DFT results

DFT (r2SCAN) run on AlB2-type TiB2 (P6/mmm) finished: computed E_g = 0.0 eV [experimental value: band gap = 0 eV (a metal, no gap)]
DFT (r2SCAN) run on lanthanum silver zinc arsenide LaAgZnAs2 (P2/m) finished: computed E_g = 0.5 eV